First-principles data

## GeRb2S3 in C2/m, #12, (11-1)-oriented surface, top layer Rb, then S, from the bulk band edges
HSE06 results
electron affinity: 1.9 eV

## wurtzite GaN in P63mc, Ca on Ga's site next to Zn on Ga's site
r²SCAN results
binding energy (positive if they attract) (Ca_Ga(0) + Zn_Ga(-1) → Ca_Ga–Zn_Ga(-1)): 0.34 eV
binding energy (positive if they attract) (Ca_Ga(-1) + Zn_Ga(-1) → Ca_Ga–Zn_Ga(-2)): -0.47 eV

## beta-AlCaF5, (011)-oriented surface, top layer F, then 2 F and Al, from the bulk band edges
r²SCAN results
ionization energy: 9.1 eV

## tetragonal CsF2H, (112)-oriented surface, top layer F, then Cs2H2F2, from the bulk band edges
r²SCAN results
electron affinity: 0.1 eV

## AgIn3As2Se2 in P-4m2, (001) surface, ending in half a plane of Ag over Se
r2SCAN+rVV10 results
surface energy: 0.3 J/m²

## indium phosphide InP, Ti_{i} diffusion, +2 charge state, unpaired electrons: 2
RPA+ on HSE06's orbitals results
migration barrier (in all three dimensions): 1.15 eV

## Cu2MgSiTe4 in I-42m, #121, Mg-site vacancy (VMg)
r2SCAN+rVV10 with HSE06 band edges results
remark: further charges may be stable
transition level above valence band (-1/-2): 0.38 eV
transition level below conduction band (-1/-2): 1.18 eV

## silver tantalum oxide AgTaO3 in P4/mbm, #127, (101)-oriented surface, top layer O, then AgTaO, from the bulk band edges
HSE06 results
electron affinity: 4.1 eV